Simulation summary

According to r²SCAN+D3(BJ), gray elemental selenium (applied [11-20]–[0001] shear of +4.5%) (remark: doubtful: it relaxed to a cell whose proportions differ from the given one's by over 8%) has an onset of strong absorption (10 per μm) of 1.637 eV, a reflectance at 589 nm of 34.69 %, a refractive index at 589 nm of 3.768, an extinction coefficient at 589 nm of 0.588, a refractive index at 193 nm of 1.679 and an extinction coefficient at 193 nm of 1.167. When unstrained Se (trigonal, P3121) is measured, the refractive index is 2.79 (single crystal, at 1060 nm, least principal value).
According to TM, GeSnO3 (space group No. 221) has an onset of strong absorption (10 per μm) of 2.928 eV, a reflectance at 589 nm of 25.89 %, a refractive index at 589 nm of 3.072, an extinction coefficient at 589 nm of 0.000, a refractive index at 193 nm of 0.750 and an extinction coefficient at 193 nm of 1.240.
According to WC, ScBiO4 (space group No. 65) has an onset of strong absorption (10 per μm) of 2.492 eV, a reflectance at 589 nm of 20.37 %, a refractive index at 589 nm of 2.585, an extinction coefficient at 589 nm of 0.365, a refractive index at 193 nm of 2.257 and an extinction coefficient at 193 nm of 1.326.
At the GGA-PBEsol level, AuSbS2 (space group No. 62) (3 GPa) shows an onset of strong absorption (10 per μm) of 1.348 eV, a reflectance at 589 nm of 50.21 %, a refractive index at 589 nm of 4.311, an extinction coefficient at 589 nm of 2.536, a refractive index at 193 nm of 1.848 and an extinction coefficient at 193 nm of 2.031.
At the mBJ level, HgZnSi2O6 (space group No. 156) shows an onset of strong absorption (10 per μm) of 3.796 eV, a reflectance at 589 nm of 11.01 %, a refractive index at 589 nm of 1.989, an extinction coefficient at 589 nm of 0.083, a refractive index at 193 nm of 2.020 and an extinction coefficient at 193 nm of 0.487.
According to r²SCAN, In6PAs5 (space group No. 146) has an onset of strong absorption (10 per μm) of 2.050 eV, a reflectance at 589 nm of 35.38 %, a refractive index at 589 nm of 3.847, an extinction coefficient at 589 nm of 0.565, a refractive index at 193 nm of 1.238 and an extinction coefficient at 193 nm of 2.379.
According to evGW@r²SCAN, Ga4Si3GeO14 (space group R-3m) has an onset of strong absorption (10 per μm) of 5.984 eV, a reflectance at 589 nm of 9.073 %, a refractive index at 589 nm of 1.862, an extinction coefficient at 589 nm of 0.000, a refractive index at 193 nm of 2.155 and an extinction coefficient at 193 nm of 0.180.
According to revM06, anatase TiO2 (space group I41/amd) (-1.5% uniaxial strain along [100], other dimensions held) has an onset of strong absorption (10 per μm) of 6.252 eV, a reflectance at 589 nm of 12.76 %, a refractive index at 589 nm of 2.111, an extinction coefficient at 589 nm of 0.000, a refractive index at 193 nm of 2.927 and an extinction coefficient at 193 nm of 0.271. As measured, unstrained TiO2 (anatase, I41/amd) has a refractive index of 2.55 (powder).